According to r2SCAN, CaPdInGe2 (space group P4/nmm) (no spin) has a theoretical density of 6.31 g/cm^3, a cohesive energy of 3.77 eV per atom and a density of states at the Fermi energy of 0.298 per eV per atom.
According to r2SCAN, Na2AlO(BO3) (space group P21/c, monoclinic) has a theoretical density of 2.46 g/cm^3 and a cohesive energy of 5.52 eV per atom.